DFT results

crystal & space group & method & atomic volume [A^3/atom] \\
\hline
Co$_2$LaB$_2$ & I4/mmm & CHGNet 0.3.0 (machine-learned potential) & 13.0 \\